Computed values

When an O atom (bonded to 2 Ga and 2 Zn; 3.28 Å from the defect) at interstitial H (charge -1; as H on metal; nearest metals Zn at 1.6 Å, Ga at 1.9 Å, Ga at 2.9 Å, Ga at 2.9 Å and Ga at 3.0 Å) in gallium zinc oxide (amorphous, 2 Ga per 1 Zn) is calculated with HSE06 on r²SCAN geometries (remark: such values missed their lab check; a learned potential made the glass; usually not the lowest form at this charge), the quadrupole coupling C_Q of ¹⁷O is 1.96 MHz.

We ran rev-vdW-DF2 on the carbon-depositing step CNH2* → NH2* + C* on mixed silicon/titanium-terminated Ti5Si3(0001) (remark: the program warned about an electronic state; a lower path, on which other bonds change too, may exist) and found that its C-N distance in the transition state (breaking bond) is 2.18 Å, its magnitude of the transition state's imaginary frequency (rigid slab) is 328 cm-1 and its zero-point correction to the forward barrier is -0.11 eV.

We ran LC-ωPBE-D3(BJ)/SMD//B3LYP-D4 on the aqueous oxidation of the Ge-Ge bond of Ge(OH)2F-GeH3 (a cluster model of germanium) by HO2⁻ (3 further explicit waters, etchant at 1 mol/L, multistep oxidation) (remark: this method missed its lab check) and found that its Gibbs energy of the reactant complex relative to the separated reactants (25 °C) is 6.6 kJ/mol, its Gibbs energy of the first transition state relative to the separated reactants (Ge-O forms, 25 °C) is 14.3 kJ/mol, its Gibbs energy of the intermediate relative to the separated reactants (adduct, 25 °C) is -16.6 kJ/mol, its Gibbs energy of the second transition state relative to the separated reactants (Ge-O forms, Ge-Ge breaks and O-O breaks, 25 °C) is 87.3 kJ/mol and its Gibbs energy of the product complex relative to the separated reactants (25 °C) is -396.3 kJ/mol.

When Pb-substituted In2O3 (Ia-3, 1.56% of In atoms replaced, dopant density 4.8×10²⁰ cm⁻³) (periodic array of neutral dopants, site beside 6 O, at the undoped r2SCAN lattice, a competing form, moved to the site beside 6 O, site symmetry -3) is calculated with r2SCAN meta-GGA (remark: not checked against measurements), the energy relative to the preferred form with site symmetry 2 is 0.05 eV, the mean nearest-neighbor distance of Pb is 2.212 Å and the displacement of Pb from the lattice site is 0.00 Å.